* amorphous In-Ga-O with In:Ga = 1:2, O atom (bonded to 2 Ga; 3.30 Å from the defect) at an O vacancy holding one H (charge +1; as H on metal; the missing O was bonded to 3 Ga; nearest metals Ga at 1.9 Å, Ga at 2.3 Å, Ga at 2.7 Å, Ga at 2.9 Å and Ga at 2.9 Å): DFT-r2SCAN (remark: not checked against measurements; a learned potential made the glass; without the cell's charged background, about 0.2 eV higher per unit of positive charge; with the core hole its sign may differ) initial-state O 1s binding energy relative to the average for oxygen in the defect-free film -0.87 eV, O 1s binding energy shift in the initial-state approximation, relative to the same atom without the defect -0.05 eV
* amorphous Ga-Zn-O with Ga:Zn = 1:1, O atom (neighbours Ga at 1.87 Å (which has 4 O), Ga at 1.89 Å (4 O), Ga at 1.91 Å (3 O); 2.98 Å from the defect) at an O vacancy (charge 0; the missing O was bonded to 1 Ga and 2 Zn; nearest metals Ga at 1.4 Å, Zn at 1.5 Å, Zn at 1.8 Å, Ga at 3.3 Å and Ga at 3.4 Å): DFT-r2SCAN (remark: not checked against measurements; a learned potential made the glass; with the core hole its sign may differ) initial-state O 1s binding energy relative to the average for oxygen in the defect-free film 0.42 eV, O 1s binding energy shift in the initial-state approximation, relative to the same atom without the defect -0.36 eV
* amorphous In-Zn-O with In:Zn = 5:1, O atom (bonded to 4 In; 3.72 Å from the defect) at an O vacancy holding one H (charge +1; as H on metal; the missing O was bonded to 4 In; nearest metals In at 2.0 Å, In at 2.3 Å, In at 2.5 Å, In at 2.9 Å and Zn at 3.4 Å): DFT-r2SCAN (remark: not checked against measurements; a learned potential made the glass; without the cell's charged background, about 0.2 eV higher per unit of positive charge; with the core hole its sign may differ) initial-state O 1s binding energy relative to the average for oxygen in the defect-free film 0.25 eV, O 1s binding energy shift in the initial-state approximation, relative to the same atom without the defect 0.09 eV
* amorphous Ga-Zn oxide (Ga:Zn = 5:1), O atom (bonded to 2 Ga and 1 Zn; 3.58 Å from the defect) at an O vacancy (charge 0; the missing O was bonded to 3 Ga; nearest metals Ga at 1.6 Å, Ga at 1.7 Å, Ga at 2.1 Å, Zn at 2.8 Å and Ga at 3.0 Å): DFT-r2SCAN (remark: not checked against measurements; a learned potential made the glass; with the core hole its sign may differ) initial-state O 1s binding energy relative to the average for oxygen in the defect-free film 0.30 eV, O 1s binding energy shift in the initial-state approximation, relative to the same atom without the defect -0.17 eV